β-tritin tetranitride(0001) surface, 8.6 Å film by DFT-r2SCAN → surface formation energy 1.84 J/m2
rhombohedral Bi2MnSe2Te2 (No. 166), nanosheet, 2 layers by DFT (LDA) → largest single-site spin moment (m_max) 4.656 μ_B
trigonal Hf5TaCN5 (No. 156), neutral missing N atom (site 3 of 5), 36-atom cell, from the pure elements by DFT-r2SCAN (remark: doubtful) → defect formation enthalpy ΔHf 3.34 eV
SiGe (Imm2) by DFT-HSE06 → calculated direct gap Eg,dir 0.989 eV
orthorhombic dilithium metasilicate (No. 36), neutral O self-interstitial, 48-atom cell, from the pure elements by DFT-r2SCAN → defect formation enthalpy ΔHf 2.09 eV
Ni2GeSi (Pmc21) by PET-OMat-S (machine-learned potential) → lowest Γ-point phonon frequency excluding acoustic modes (imaginary reported as negative) 121.4 cm-1
hexagonal Ru6ThLaB4 (No. 191) by DFT-r2SCAN → crystal density 10.44 g/cm3, mean distance to the closest neighbouring atom 2.350 Å, a 5.539 Å, unit-cell parameter c 6.109 Å, mean Th–neighbor distance (20 nearest neighbors) 3.161 Å, mean La–neighbor distance (20 nearest neighbors) 3.164 Å
6R-plumbous iodide, nanosheet, 3 layers by revPBE+D3(BJ) → energy of cleavage 0.29 J/m2